DFT results

[DFT (PBEsol)] Ta2Si (space group I4/mcm), at 12 GPa: phonon-induced electrical resistivity parallel to the basal plane at room temperature = 40.65 micro-ohm cm, e-ph resistivity at room temperature (I ∥ c) = 23.44 micro-ohm cm, total EPC strength λ = 0.336, electronic mean free path at room temperature = 5.914 nm [measured: Ta2Si (C16, I4/mcm) at ambient pressure: resistivity = 124 μΩ cm]
[BKS (force field)] alpha-quartz SiO₂ (space group P3₁21, No. 152), -1% biaxial strain in the (0001) plane: strain energy per atom = 0.755 meV per atom, mean in-plane stress (negative in compression) = -0.969 GPa